| crystal | space group | method | longitudinal sound speed in the polycrystalline material [km/s] | shear sound speed (polycrystalline) [km/s] | θ$_D$^el [K] |
|---|---|---|---|---|---|
| MnLaSi$_2$ | Cmcm, no. 63 | PBEsol | 6.115 | 3.606 | 454.3 |